Calculated properties

compound & symmetry & case & functional & result \\
\hline
Ti$_6$PtSe$_2$ & P$\bar{6}$2m & - & r²SCAN & absorption of a small sphere in water (400 to 700 nm) 13 μm²/μm³; absorption of a small sphere in water (700 to 1350 nm) 3.7 μm²/μm³ \\
Rb$_2$CuPtO$_4$ & Amm2 & - & r²SCAN & volume 20.7 Å³ per atom \\
SiOF$_2$ & P2$_1$ & - & r2SCAN+rVV10 & mean Bader basin volume (Si) 2.7 Å³; mean Bader basin volume (O) 17.5 Å³; mean Bader basin volume (F) 16.3 Å³ \\
V12AlSn2Sb & Pmmm & 119Sn Mössbauer spectrum & r²SCAN & isomer shift against CaSnO3 or SnO2 (Sn) 1.44 mm/s; quadrupole splitting (Sn) -0.05 mm/s; field gradient Vzz (Sn) 0.55 ×10²¹ V/m²; field gradient's asymmetry (Sn) 0.32 \\